Calculated properties

HfPbK2O4 (space group P-3m1, no. 164) | RPBE (remark: doubtful: it includes the strain energy of another functional's geometry) | formation energy -1.41 eV/atom
Cu3Ni (space group Cmmm, no. 65), +1.2% biaxial strain in the (100) plane | DFT (PBEsol) | unit-cell parameter a 4.965 Å | b 7.096 Å | length of lattice vector c 2.543 Å | density ρ 9.244 g/cm3 | ⟨d_NN⟩ 2.483 Å | minimum distance from Cu to its nearest neighbors 2.483 Å
PtTiS2Se2 (space group P2/m, no. 10) | PBE+D3(BJ) (remark: without LO-TO splitting) | highest Γ-point phonon frequency 321 cm^-1
Nb2Ta2CN3 (space group I4/mmm, no. 139) | PET-OMAD-S (machine-learned potential) | formation energy -1.05 eV/atom
Mo6W (space group Fmmm, no. 69) | PET-MAD-S 1.6 (machine-learned potential) | average volume per atom 15.8 Å³/atom
ordered Al0.5In0.5Sb (space group F-43m, no. 216) | DFT-LDA | density ρ 5.218 g/cm3 | ⟨d_NN⟩ 2.682 Å | unit-cell parameter a 12.52 Å
LaYSc8Ga2N12 (space group C2/m) | PET-OMat-S (machine-learned potential) | average volume per atom 12.3 Å³/atom
ordered In0.5Sc0.5N (space group P3m1, no. 156), +2% biaxial strain in the (0001) plane | PET-MAD-S 1.6 (machine-learned potential) | E_strain 5.081 meV atom⁻¹ | mean in-plane normal stress in the tension-positive convention 2.148 GPa
ordered W0.5Mo0.5O3 (space group Imma, no. 74) | PET-OMAD-S (machine-learned potential) | min. optical phonon freq. at Γ (imag. as negative) -234.3 cm^-1
Ga5Pb3 (space group C222, no. 21), on the lattice of Pb3Sn5 | DFT-LDA | calculated energy gap 0.00 eV
ZnHg2Te3 (space group Imm2, no. 44), +3% uniaxial strain along [010], other dimensions held | DFT (PBE) | E_strain 5.577 meV atom⁻¹ | uniaxial tensile stress (negative in compression) 1.743 GPa
In3AlO6 (space group R32), R3 order with 38% unlike pairs | SevenNet-0 (machine-learned potential) | arithmetic mean of the Voigt and Reuss shear moduli 61.46 GPa | VRH Young's modulus 163.6 GPa | Γ-point frequency of the computational cell's topmost phonon branch 597.5 cm^-1 | configurational energy relative to the ordered R3 structure containing 50% unlike pairs -1.272 meV atom⁻¹ | ν_VRH 0.331 | longitudinal wave speed c_L in a polycrystal 6.148 km s⁻¹